We ran r2SCAN on Ca on Al's site next to Si on Al's site in wurtzite AlN (P63mc) (charge 0, C1 symmetry, local vibrational mode: the only one, mainly a stretch of N-Si) (remark: may lie within the host's longitudinal optical band) and found that its harmonic vibrational frequency shift on substituting ³⁰Si for the defect's ²⁸Si is -5.3 cm⁻¹.
When the reaction Et* + H* → C2H6 (ligand's removal by adsorbed hydrogen; following C2H6 → Et* + H*) on W(110) clean surface (1.13 nm² supercell) is calculated with RPBE//r²SCAN+rVV10 (remark: not checked against measurements), the activation energy is 1.19 eV and the reverse reaction barrier relative to the adsorbed product state is 0.86 eV.
We ran r2SCAN on a Ga atom (with a share of the trapped electrons; neighbours O at 1.86, 1.88 and 2.05 Å; nearest metal Zn at 2.41 Å; 2.38 Å from the defect) at an O vacancy holding one H (charge -1; as H on metal; the missing O was bonded to 2 Ga and 2 Zn; nearest metals Zn at 1.3 Å, Ga at 1.9 Å, Ga at 2.4 Å, Zn at 2.5 Å and Zn at 2.9 Å) in a-InGaZnO (In:Ga:Zn = 1:1:4) (remark: not checked against measurements; a learned potential made the glass; metals trap two of the electrons, and in HSE06 such forms are almost never as stable as charge +1; without the cell's charged background, about 0.2 eV higher per unit of positive charge; with the core hole its sign may differ) and found that its Ga 1s XPS binding energy shift (initial-state approximation) referenced to the mean of all Ga sites in the defect-free film is 0.03 eV and its Ga 1s BE shift (initial state only, same atom, defective minus pristine) is -0.16 eV.
When Ti substituting for In in hexagonal InN (q = +1) is calculated with PBEsol (remark: from a small supercell, whose images affect the defect strongly; the host's gap nearly or wholly closes in this functional), the minimum principal value of the onsite force-constant tensor Φ_ii of the titanium atom is 21.5 eV/Å², the on-site force constant of Ti along the intermediate principal axis is 22.2 eV/Å² and the on-site spring constant k_max of titanium in the direction of greatest stiffness is 22.2 eV/Å².